Simulation summary

r2SCAN+rVV10 gives the (110) surface of TiGeO4 (P-421m) an ionization potential of 8.0 eV.